First-principles data

C2SiTi3 in P63/mmc, No. 194, Zn replacing Ti (Zn_Ti) (6-fold site), 1 in 24 / r²SCAN+D3(BJ)-ATM / substitution energy E_sub 5.27 eV
Sc4Al3N7 in C2/m, Zn substituting for Al (site 1 of 2), 1 in 9 / HSE06 / substitution energy E_sub 4.41 eV
chalcopyrite P2SnZn, Y replacing Sn (Y_Sn), 1 in 8 / rev-vdW-DF2 / substitution energy E_sub -0.76 eV
CoIn8Y2 in Cmmm, No. 65, Hf replacing Y (Hf_Y), 1 in 6 / PET-OMat-S (machine-learned potential) / substitution energy E_sub 1.44 eV
Ru2PtCuAl2 in P4/mmm, Zn substituting for Pt, 1 in 4 / HSE06 / substitution energy E_sub 1.28 eV
Co3Ge3PdSi in Cm, No. 8, Pt replacing Pd (Pt_Pd), 1 in 4 / optB88-vdW (remark: doubtful: it includes the strain energy of another functional's geometry) / substitution energy E_sub -0.10 eV
CrHfCN in P4/mmm, P substituting for C, 1 in 8 / MACE-MPA-0 (machine-learned potential) / substitution energy E_sub 1.62 eV
Al3In4Sb7 in Imm2, No. 44, Pb replacing In (Pb_In) (site 2 of 2), 1 in 8 / r²SCAN+rVV10+SOC (remark: doubtful: it includes the strain energy of another functional's geometry) / substitution energy E_sub 1.22 eV
Sr5As3H in P63/mcm, P substituting for As, 1 in 12 / LDA (remark: doubtful: it includes the strain energy of another functional's geometry) / substitution energy E_sub 0.22 eV
CrIr6V in P-6m2, No. 187, Fe replacing Ir (Fe_Ir) (site 2 of 2), 1 in 18 / r2SCAN / substitution energy E_sub 0.94 eV
Hf3Si2 in P4/mbm, Lu substituting for Hf (4-fold site), 1 in 24 / HSE06 / substitution energy E_sub 0.75 eV
Ni2AuIn2 in P4/mbm, Pb substituting for In, 1 in 12 / PET-MAD-S 1.6 (machine-learned potential) / substitution energy E_sub 0.80 eV